First-principles data

Task: estimate the r2SCAN+rVV10 result for rhombohedral MgScAlO₄ (R3m).
Answer: volume 10.7 Å³ per atom

Q: What does r2SCAN meta-GGA give for a (10-17)-oriented rhombohedral ordered Sn₀.₈Ge₀.₂Te₀.₈Se₀.₂ surface (R3m)?
A: The surface energy per unit area is 0.23 J/m^2.

Task: estimate the DD-r2SCANH with spin-orbit coupling result for orthorhombic Zr₆O₁₁ (Pmm2).
Answer: calculated energy gap 1.47 eV

Task: estimate the r2SCAN+rVV10 result for the (001) surface of CaGdMg2 (P4/mmm).
Answer: vacuum work function 3.10 eV